DFT results

formula	symmetry	system	method	remark	¹¹⁵In isotropic hyperfine constant [MHz]	axial component of the ¹¹⁵In hyperfine tensor, (A∥ − a_iso)/2 [MHz]
monoclinic HfO2	P21/c	In on Hf's site next to interstitial H, charge +1, spin 1/2, about C1 symmetry, nucleus: In with 6 O at 2.07 to 2.33 Å, part of the defect, 2.51 Å from the atom with the most spin	r²SCAN on HSE06 geometries	the isotropic part lacks core polarization	-114	1.96
bixbyite indium(III) oxide	-	substitutional Ir on the In site (Ir_{In}), charge +2, spin 1, on the In site with 6 O at a mean 2.18 Å, about Ci symmetry, nucleus: In with 6 O at 2.12 to 2.28 Å, 3.37 Å from the atom with the most spin, mean of 2 alike	DD-PBE0 on HSE06 geometries	the isotropic part lacks core polarization	-10.1	0.35
zincblende indium(III) phosphide	-	In antisite on the P site (In_{P}), charge +3, spin 1/2, about Cs symmetry, nucleus: In with 3 P at 2.49 to 2.56 Å and 1 In at 2.87 Å, 2.87 Å from the atom with the most spin, mean of 2 alike	DD-PBE0 on HSE06 geometries	this charge is never the stable one; the isotropic part lacks core polarization	183	65.4
InGaZnO4	P2/m	Hf on In's site next to Zn on Ga's site, Ga and Zn ordered in rows, charge +1, spin 1/2, on the In site with 6 O at a mean 2.19 Å, about Cs symmetry, nucleus: In with 6 O at 2.15 to 2.25 Å, 3.14 Å from the atom with the most spin	PBEsol on HSE06 geometries	not a gapped ground state in this method; the isotropic part lacks core polarization	-25.1	-0.36